Simulation summary

- GaSiO<sub>3</sub> in #162, wavelength: 150: HSE06 real part of the complex refractive index at 150 nm from HSE06 bands 1.58, birefringence at 150 nm from the HSE06 band structure 0.512